A neutral Ta-on-Nb antisite in Ta4Nb (I4/m) (25-atom cell) was studied in r2SCAN+SOC, where its density of states within about 0.4 eV of the Fermi level equals 1.301 states/eV per atom.
Fe7Co5Pd2 (P4/mmm) was studied in HSE, where its density of states within about 0.4 eV of the Fermi level equals 0.281 states/eV per atom, its spin polarisation near the Fermi level equals -21.13 % and its largest spin moment on one atom equals 3.490 μB.
Co<sub>4</sub>PdPt<sub>3</sub> (Cm, #8) was studied in r²SCAN, where its density of states within about 0.4 eV of the Fermi level equals 0.772 states/eV per atom, its spin polarisation near the Fermi level equals -68.57 % and its largest spin moment on one atom equals 2.135 μB.
Within r²SCAN, barium on the strontium site in SrPd<sub>2</sub>Ge<sub>2</sub> (I4/mmm, #139) (1 of 5 replaced) is found to have a density of states within about 0.4 eV of the Fermi level of 0.524 states/eV per atom.
Within OFR2, Ti<sub>8</sub>Al<sub>2</sub>C<sub>3</sub>N<sub>3</sub> (P-3m1, #164) is found to have a density of states within about 0.4 eV of the Fermi level of 0.325 states/eV per atom.
Within GGA-PBEsol, a neutral nitrogen-on-phosphorus antisite defect (site 2 of 2) in B<sub>6</sub>N<sub>3</sub>P<sub>2</sub>As (P3m1, #156) (48-site supercell) is found to have a density of states within about 0.4 eV of the Fermi level of 0.055 states/eV per atom.
Within HSE, Zn substituting for Al (next to 4 Al, 2 Nb and 6 Ti) in Ti5NbAl6 (Immm) (1 in 18) is found to have a density of states within about 0.4 eV of the Fermi level of 0.529 states/eV per atom.
A neutral Co vacancy in CoNi2AgAl4 (P4/mmm) (32-atom cell) was studied in GGA-PBEsol, where its density of states within about 0.4 eV of the Fermi level equals 0.424 states/eV per atom and its largest spin moment on one atom equals 0.000 μB.
The neutral copper self-interstitial in SrCu<sub>2</sub>Al<sub>3</sub> (Cmcm, #63) (24-site supercell) was studied in HSE, where its density of states within about 0.4 eV of the Fermi level equals 0.175 states/eV per atom.
Co6Hf2ZrSi6 (C2/m) was studied in r²SCAN, where its density of states within about 0.4 eV of the Fermi level equals 0.481 states/eV per atom.
A neutral molybdenum vacancy (next to 1 Mo and 7 Ta) in Ta<sub>13</sub>Mo<sub>3</sub> (Amm2, #38) (32-site supercell) was studied in HSE12s, where its density of states within about 0.4 eV of the Fermi level equals 0.964 states/eV per atom.
Within HSE, vanadium on the niobium site in Zr<sub>3</sub>Nb<sub>2</sub>MoN<sub>6</sub> (P-6m2, #187) (1 of 8 replaced) is found to have a density of states within about 0.4 eV of the Fermi level of 0.339 states/eV per atom.
The neutral strontium self-interstitial in SrPtCuZn (R3m, #160) (32-site supercell) was studied in HSE, where its density of states within about 0.4 eV of the Fermi level equals 0.323 states/eV per atom.
Fluorine on the oxygen site in cubic quadruple perovskite CaMn<sub>7</sub>O<sub>12</sub> (dopant: F, 4.17%) was studied in GGA-PBEsol (remark: not the ground state), where its density of states within about 0.4 eV of the Fermi level equals 0.394 states/eV per atom, its spin polarisation near the Fermi level equals -12.83 %, its net spin moment of the cell equals 53.67 μB and its largest spin moment on one atom equals 3.425 μB.
A neutral Pd vacancy in Ca4PdAg (P4/mmm) (24-atom cell) was studied in HSE, where its density of states within about 0.4 eV of the Fermi level equals 0.529 states/eV per atom.
Selenium on the nitrogen site in Zr<sub>2</sub>InN (P6<sub>3</sub>/mmc, #194) (1 of 8 replaced) was studied in GGA-PBEsol, where its density of states within about 0.4 eV of the Fermi level equals 0.430 states/eV per atom.
Within HSE03, P substituting for Se (site 4 of 4) in a sheet of Zr3TaSe8 (4.17% P) is found to have a density of states within about 0.4 eV of the Fermi level of 0.253 states/eV per atom.
Within DFT-LDA, indium on the germanium site (site 1 of 6) in SnGe<sub>15</sub> (P-42m, #111) (dopant: In, 3.33%) is found to have a density of states within about 0.4 eV of the Fermi level of 0.104 states/eV per atom.
Within r²SCAN, a neutral Y vacancy in YMn2Ge2 (I4/mmm) (25-atom cell) is found to have a density of states within about 0.4 eV of the Fermi level of 0.484 states/eV per atom, a spin polarisation near the Fermi level of -26.28 %, a net spin moment of the cell of 38.04 μB and a largest spin moment on one atom of 3.874 μB.
A neutral interstitial hydrogen atom in La<sub>2</sub>AlGe<sub>2</sub> (P4/mbm, #127) (30-site supercell) was studied in r²SCAN, where its density of states within about 0.4 eV of the Fermi level equals 0.469 states/eV per atom.
A neutral B interstitial in HfTiMo2N2 (Pm) (24-atom cell) was studied in SCAN, where its density of states within about 0.4 eV of the Fermi level equals 0.445 states/eV per atom.
Within r²SCAN, a neutral niobium vacancy in NbPd<sub>4</sub> (I4/m, #87) (40-site supercell) is found to have a density of states within about 0.4 eV of the Fermi level of 0.724 states/eV per atom.
Copper on the platinum site in SrPtAl<sub>6</sub> (P4/mmm, #123) (1 of 4 replaced) was studied in r2SCAN+SOC, where its density of states within about 0.4 eV of the Fermi level equals 0.263 states/eV per atom.
Within r²SCAN, indium on the iridium site in IrRh<sub>2</sub>Ni<sub>5</sub> (I4/mmm, #139) (1 of 4 replaced) is found to have a density of states within about 0.4 eV of the Fermi level of 1.141 states/eV per atom, a spin polarisation near the Fermi level of -42.36 % and a largest spin moment on one atom of 0.948 μB.